crystal  space group  case  method  remark  result
Co2TaAl  Fm-3m, No. 225  (110)-oriented surface  RPBE  -  DFT-RPBE adsorption energy E_ads of H -0.72 eV; DFT-RPBE adsorption energy E_ads of N -1.57 eV; RPBE adsorption energy difference E_ads(H) − E_ads(N) 0.84 eV
Th2MoO5  I4/m, No. 87  -  r2SCAN meta-GGA  -  incompressibility 195 GPa
RbYTi2O6  P4/mmm  -  DFT (PBEsol)  -  formation energy per atom -3.11 eV atom⁻¹
SrPr2Sc2O7  Cmc2_1, No. 36  -  HSE06 hybrid DFT  4f levels left out  computed E_g 5.56 eV
Pt4Au7Cd  P3m1, No. 156  -  r2SCAN meta-GGA  -  magnetic moment 0.00 Bohr magnetons per atom
NaSc7Ta4WC9F6  P1  -  r2SCAN meta-GGA  -  formation energy per atom -1.78 eV atom⁻¹
zinc-blende cadmium telluride  -  -  G0W0@r2SCAN (with r2SCAN's spin-orbit coupling added)  -  computed minimum direct gap minus fundamental gap from G0W0 with spin-orbit coupling 0.00 eV
AgTiO2F  I4/mcm, No. 140  (211)-oriented surface  r2SCAN meta-GGA  perhaps lowered by a distortion  specific surface energy 0.58 J m⁻²
Zn5In2Sn5N12  Cm, No. 8  O(N) defect  the study of a defect (r2SCAN+rVV10, against HSE06's band edges)  -  ΔH_f of the defect at E_F = E_VBM + E_g/2 in its most favorable growth limit -1.54 eV
LiAg3W2O8  Pnnm, No. 58  -  r2SCAN+U  -  magnetic moment 0.00 Bohr magnetons per atom
Sc3AsSe  P4/nmm, No. 129  -  DFT (PBEsol)  -  formation energy per atom -1.29 eV atom⁻¹
Na2CuSbS4  I-4  -  r2SCAN meta-GGA  -  V/N 24.2 Å^3/atom
Ti8C7N  P4_332, No. 212  -  r2SCAN meta-GGA  -  mass density 4.97 g/cm3; formation energy ΔE_cp relative to the most competing phases -2 meV/atom; cohesive energy 7.10 eV atom⁻¹; electronic density of states at the Fermi level N(E_F) 0.15 per eV per atom
Ca2La2Mn2O9  P321, No. 150  -  HSE06 hybrid DFT  -  formation energy per atom -2.70 eV atom⁻¹
lanthanum tantalate (LaTaO4)  P2_1, No. 4  -  HSE06 hybrid DFT  -  computed minimum direct band gap 4.99 eV; computed band gap with SOC 4.93 eV; mass density 7.76 g/cm3; formation energy ΔE_cp relative to the most competing phases -52 meV/atom
Co2NiPt3  P2_1/m, No. 11  (010)-oriented surface  r2SCAN meta-GGA  -  work function 4.81 eV
LiNb7O12  P2_1/c, No. 14  -  r2SCAN meta-GGA  -  computed E_g 0.22 eV
Ga3O4  P63mc  -  HSE06 hybrid DFT  -  computed minimum direct band gap 2.80 eV; computed band gap with SOC 2.59 eV
CaAl2C2  P-3m1, No. 164  (01-11)-oriented surface  r2SCAN meta-GGA  -  specific surface energy 1.29 J m⁻²
Ge2TeSe  R-3m  -  r2SCAN+rVV10  -  magnetic moment 0.00 Bohr magnetons per atom
Ba2ErNbO6  I4/m  interstitial H  derived from HSE06, and from the study of a defect (r2SCAN, against HSE06's band edges)  4f levels left out  H⁺ formation energy at the hydrogen donor level 2.33 eV
LiMgPtAl  F-43m, No. 216  -  r2SCAN meta-GGA  -  magnetic moment 0.00 Bohr magnetons per atom
Zr36Ni11N12Po  Pmm2  compare: mixture  LDA against the same mixture relaxed again  -  LDA energy relative to the mixture of competing phases 24 meV/atom
Ag3Nb4O12  R-3, No. 148  -  r2SCAN meta-GGA  -  V/N 13.1 Å^3/atom